First-principles data

[r2SCAN] SnGa4Pd3Sr2 [P-4m2]: Sn 5s electron count per atom (filled states) = 1.3, Sn 5s-band center vs. EF (occupied states) = -7.83 eV, Sn 5p electron count per atom (filled states) = 2.8, Sn 5p-band center vs. EF (occupied states) = -3.47 eV
[r2SCAN] CsEuSe2O8 [R-3]: Se 4p electron count per atom (filled states) = 1.4, centroid of the occupied Se 4p PDOS (E_VBM = 0) = -5.22 eV, O 2p electron count per atom (filled states) = 4.8, centroid of the occupied O 2p PDOS (E_VBM = 0) = -2.07 eV
[r2SCAN] Sn5Co2Ce4 [C2/m]: Ce 5d electron count per atom (filled states) = 2.2, Ce 5d-band center vs. EF (occupied states) = -2.08 eV, Ce 4f electron count per atom (filled states) = 1.1, Ce 4f-band center vs. EF (occupied states) = -0.41 eV, Co 3d electron count per atom (filled states) = 7.8, Co 3d-band center vs. EF (occupied states) = -1.86 eV
[r2SCAN] Al2Mg5Sr [Immm]: Al 3p electron count per atom (filled states) = 3.7, Al 3p-band center vs. EF (occupied states) = -1.88 eV
[r²SCAN+U] RuNpCu2O8 [Cmmm]: Cu 3d electron count per atom (filled states) = 9.1, centroid of the occupied Cu 3d PDOS (E_VBM = 0) = -3.84 eV, Np 6d electron count per atom (filled states) = 1.5, centroid of the occupied Np 6d PDOS (E_VBM = 0) = -4.35 eV, Np 5f electron count per atom (filled states) = 3.7, centroid of the occupied Np 5f PDOS (E_VBM = 0) = -1.78 eV
[r2SCAN] Ti4CoGe [P4/mcc]: Ti 3d electron count per atom (filled states) = 2.9, Ti 3d-band center vs. EF (occupied states) = -1.42 eV, Co 3d electron count per atom (filled states) = 7.9, Co 3d-band center vs. EF (occupied states) = -2.25 eV, Ge 4s electron count per atom (filled states) = 1.4, Ge 4s-band center vs. EF (occupied states) = -9.14 eV
[r2SCAN] MoZr6Sb2 [P-62m]: Sb 5p electron count per atom (filled states) = 3.7, Sb 5p-band center vs. EF (occupied states) = -3.61 eV
[r2SCAN] Ga6IrLa [P4/mmm]: La 5d electron count per atom (filled states) = 2.1, La 5d-band center vs. EF (occupied states) = -2.67 eV, La 4f electron count per atom (filled states) = 0.2, La 4f-band center vs. EF (occupied states) = -1.35 eV, Ir 5d electron count per atom (filled states) = 8.1, Ir 5d-band center vs. EF (occupied states) = -2.88 eV
[r²SCAN+rVV10] BiRhBaAs [P4/nmm]: Bi 6p electron count per atom (filled states) = 3.7, Bi 6p-band center vs. EF (occupied states) = -2.32 eV, As 4s electron count per atom (filled states) = 1.7, As 4s-band center vs. EF (occupied states) = -11.73 eV, As 4p electron count per atom (filled states) = 3.8, As 4p-band center vs. EF (occupied states) = -3.91 eV
[r2SCAN] Rh4NiCa2As3 [P-4m2]: As 4p electron count per atom (filled states) = 3.7, As 4p-band center vs. EF (occupied states) = -4.48 eV
[r2SCAN] Ga(SO4)F [C2/c]: O 2p electron count per atom (filled states) = 4.8, centroid of the occupied O 2p PDOS (E_VBM = 0) = -2.91 eV, F 2p electron count per atom (filled states) = 5.6, centroid of the occupied F 2p PDOS (E_VBM = 0) = -3.23 eV
[r2SCAN] Ni6Y12Sb [Im-3]: Y 4d electron count per atom (filled states) = 2.1, Y 4d-band center vs. EF (occupied states) = -1.61 eV, Ni 3d electron count per atom (filled states) = 8.9, Ni 3d-band center vs. EF (occupied states) = -2.04 eV, Sb 5s electron count per atom (filled states) = 1.6, Sb 5s-band center vs. EF (occupied states) = -9.82 eV
[r2SCAN] Ti4NiGa3 [Pmm2]: Ga 4p electron count per atom (filled states) = 2.5, Ga 4p-band center vs. EF (occupied states) = -3.04 eV
[r2SCAN] Pd4AuBi [C2/m]: Pd 4d electron count per atom (filled states) = 9.4, Pd 4d-band center vs. EF (occupied states) = -2.49 eV, Au 5d electron count per atom (filled states) = 9.7, Au 5d-band center vs. EF (occupied states) = -4.41 eV, Bi 6s electron count per atom (filled states) = 1.7, Bi 6s-band center vs. EF (occupied states) = -11.37 eV
[r2SCAN] FeIrAl2 [P4/mmm]: Fe 3d electron count per atom (filled states) = 6.9, Fe 3d-band center vs. EF (occupied states) = -2.18 eV, Ir 5d electron count per atom (filled states) = 8.2, Ir 5d-band center vs. EF (occupied states) = -3.53 eV, Al 3p electron count per atom (filled states) = 2.3, Al 3p-band center vs. EF (occupied states) = -4.54 eV
[r²SCAN+rVV10] HgRb2BrCl3 [Immm]: Rb 4p electron count per atom (filled states) = 6.0, centroid of the occupied Rb 4p PDOS (E_VBM = 0) = -9.82 eV, Hg 5d electron count per atom (filled states) = 10, centroid of the occupied Hg 5d PDOS (E_VBM = 0) = -5.89 eV, Br 4p electron count per atom (filled states) = 5.6, centroid of the occupied Br 4p PDOS (E_VBM = 0) = -2.00 eV